DFT results

## Bi1 Br1 O2 Sr1 [P21/m], Ti_Bi, 1 in 6
PET-OMat-S (machine-learned potential) results
substitution energy E_sub: -2.94 eV

## orthorhombic calcium titanate [Pnma], (001) facet, 10.7 Å film
DFT (PBEsol) results
valence band maximum below the vacuum level: 6.19 eV

## In5Ga3Se8 [P3m1]
RS-DDH results
theoretical width of the largest electronic gap close to E_F: 1.252 eV
theoretical highest occupied to lowest unoccupied eigenvalue gap: 1.252 eV

## silver(II) sulfate [P-1], Cl_S, 1 in 6
HSE06 hybrid DFT results
remark: doubtful: it includes the strain energy of another functional's geometry
substitution energy E_sub: 5.96 eV

## Cl6 Li1 Ti1 Tl2 [R-3], (10-10) facet, 8.0 Å film
r2SCAN meta-GGA results
remark: doubtful: the smearing may have much effect on the result
conduction band minimum below the vacuum level: 4.54 eV

## Al1 Cu3 La2 [P63/mmc], (10-10) facet, 9.6 Å film
r2SCAN meta-GGA results
density of states N(E) averaged over approximately E_F ± 0.2 eV: 0.636 states/eV per atom

## O5 Sc2 Ti1 [Cmcm], (001) facet, 10.0 Å film
HSE06 hybrid DFT results
mean distance to the closest neighbouring atom: 1.913 Å
distance between the top and bottom atomic planes of the slab: 8.063 Å
shortest interatomic distance: 1.731 Å

## TaNb3Mo [P-1]
optPBE-vdW results
density of states N(E) averaged over approximately E_F ± 0.2 eV: 1.160 states/eV per atom